When a Ge atom occupying an Al lattice site in aluminum antimonide (AlSb) is calculated with HSE06 hybrid DFT (remark: spin-orbit coupling matters here, and is left out; this method missed its lab check), the transition level above valence band (+1/0) is 1.19 eV, the transition level below conduction band (+1/0) is 0.57 eV, the transition level above valence band (0/-1) is 1.53 eV and the transition level below conduction band (0/-1) is 0.22 eV.
When the reaction [C6H5N]H* + MoO2Cl2 → [C6H5N]MoO2Cl* + HCl at a full inhibitor layer of aniline (bound by aniline → C6H6N* + ½ H2; 2.6 per nm²) on clean (110) surface of molybdenum (cell footprint 1.54 nm², gas pressure set to 10 Pa) is calculated with transition-state theory on rev-vdW-DF2//r2SCAN+rVV10 (remark: not checked against measurements; with estimated vibrations), the log10 of the reverse rate constant in s⁻¹ (400 °C) is 5.7, the Arrhenius activation energy of desorption of the gaseous product (400 °C) is 0.40 eV, the log10 of the rate constant of desorption of the gaseous product in s⁻¹ (400 °C) is 13.0 and the log10 of the reaction probability per collision (400 °C) is -10.5.
We ran PBE0-D3(BJ) on the gas-phase reaction [Mg(SH)2]2 → 2 Mg(SH)2 (remark: not checked against measurements) and found that its dissociation enthalpy at 298 K is 186.8 kJ/mol and its reaction entropy at 298 K and 1 bar is 179 J/(mol K).
When the reaction O-H* + HfCp2Me2 → O-Hf(C5H5)2Me* + CH4 (HfCp2Me2 = bis(cyclopentadienyl)dimethylhafnium) on methylated amorphous SiO2 with 2.8 × 10¹⁴ Si-CH3/cm² and 1.4 × 10¹⁴ OH/cm² (SiOCH model) (surface cell area 1.45 nm²) is calculated with optB88-vdW//r2SCAN+rVV10 (remark: not checked against measurements; one patch of a glass that a learned potential made; the slab may have a lower form), the reaction energy (from the separated reactants to the adsorbed products) is -3.03 eV, the reaction energy (from the separated reactants to the separated products) is -2.80 eV and the desorption energy of the gaseous product is 0.22 eV.
When an O atom (bonded to 2 Ga and 1 Zn; 1.82 Å from the defect) at interstitial H (charge -1; as a hydroxyl; nearest metals Ga at 2.4 Å, Zn at 2.5 Å, Zn at 2.6 Å, Ga at 2.8 Å and Ga at 3.0 Å) in amorphous indium gallium zinc oxide with an atomic ratio of In:Ga:Zn = 1:1:4 is calculated with LAK on r2SCAN geometries (remark: such values missed their lab check; a learned potential made the glass; it may ionize in a larger cell; metals trap two of the electrons, and in HSE06 such forms are almost never as stable as charge +1), the quadrupole coupling C_Q of ¹⁷O is 4.29 MHz.
When the reaction Co* + 2 Cl* + 2 H(Me2amd)(g) → Co(Me2amd)2(g) + 2 HCl(g) (Me2amd = N,N'-dimethylacetamidinate) at the added Co atom (originally bonded to 4 Cl) on CoCl2(10-14) carrying one additional CoCl2 formula unit (1.49 nm² supercell) is calculated with rev-vdW-DF2//r2SCAN+rVV10 (remark: r2SCAN+rVV10 missed its lab check on which materials etch; another spin state is close in energy; its electronic state is in doubt), the overall reaction energy per atom removed is 1.34 eV.
We ran ωB97M-V/SMD//B3LYP-D4 with 12 explicit outer waters on aqueous [Co(C3H4N2)(H2O)5]³⁺ (octahedral, quintet, ligand bound by 1 ring N, protonated at ring N; ligand, in any protonation state: imidazole) (remark: a ligand is largely a radical, so the oxidation state is only formal; a species may have a lower form) and found that its total intrinsic atomic orbital charge on the outer waters is 0.70 e.
When the gas-phase silylation reaction InCl3 + SiH4 → In(SiH3)Cl2 + HCl is calculated with CCSD(T)//ωB97X-D3(BJ) (remark: not checked against measurements), the reaction enthalpy at 298 K is 55.5 kJ/mol.